Calculated properties

According to HSE06, the calcite-type scandium orthoborate (10-14) surface (R-3c) (O termination above ScBO, from the bulk band edges) has an E_vac − E_VBM of 8.43 eV.